First-principles data

HSE06 run on L12 ZrPt₃, +1.5% biaxial strain in the (001) plane (remark: without LO-TO splitting) finished: top zone-centre optical mode = 169 cm-1
HSE06 run on AgCd2GaTe4 (I-42m), +1% biaxial strain in the (001) plane finished: a = 6.541 angstrom, c = 12.47 angstrom, calculated density = 5.684 g/cm3, avg. NN distance r_NN = 2.719 angstrom, shortest Ag nearest-neighbour distance = 2.837 angstrom, maximum first-shell Ag–neighbour separation r_max = 2.837 angstrom
HSE06 run on In2GaTe3 (P-3m1), -1% biaxial strain in the (0001) plane finished: calculated electronic band gap = 0.00 eV
LMBJ run on Cd4SSeTe2 (P-42m), +6.75% shear strain between [001] and [100] finished: calculated electronic band gap = 1.54 eV
PET-OMat-S (machine-learned potential) run on Ni5Ag (P4/mmm) finished: Voigt–Reuss–Hill shear modulus = 68.05 GPa, E_Hill = 180.5 GPa, elastic stiffness c11 = 282.5 GPa, elastic stiffness c12 = 95.59 GPa, elastic stiffness c13 = 148.0 GPa, elastic stiffness c33 = 208.9 GPa
TM run on ZrNbAl (P6₃/mmc) finished: average DOS within approximately ±0.2 eV of the Fermi level = 0.438 states/eV per atom
r²SCAN run on Sr₃GaO (Pm3̄m) finished: average DOS within approximately ±0.2 eV of the Fermi level = 0.908 states/eV per atom
TPSSh run on Ba₂LaRuO₆ (P1̄), +1% biaxial strain in the (100) plane (remark: not the ground state) finished: calculated electronic band gap = 1.48 eV
MACE-MPA-0 (machine-learned potential) run on RbMoSeO₆ (P312) (remark: without LO-TO splitting) finished: top zone-centre optical mode = 635 cm-1
MACE-MPA-0 (machine-learned potential) run on MgY₃S (Pm3̄m) finished: frequency of the lowest Γ-point optical mode (negative values denote imaginary frequencies) = 91.12 cm-1
PBEsol run on HfGaAl (P-6m2) finished: mean atomic volume = 16.9 A^3/atom
optPBE-vdW run on alpha-GeTe, +1.8% shear strain between [11-20] and [1-100] finished: calculated E_g^dir = 0.880 eV
LDA run on BaHfF6 (R-3m) finished: formation energy from the elements = -4.06 eV/atom
r²SCAN run on CdAsS₂Br (C2/m) finished: average distance d_avg from As to the 5 nearest atoms = 2.608 angstrom
r2SCAN+D3(BJ)-ATM run on SrAgO2 (P4/mmm) finished: mean atomic volume = 14.7 A^3/atom
HSE06 run on TaAg2Cu3 (P4mm), at 16 GPa finished: frequency of the lowest Γ-point optical mode (negative values denote imaginary frequencies) = 86.53 cm-1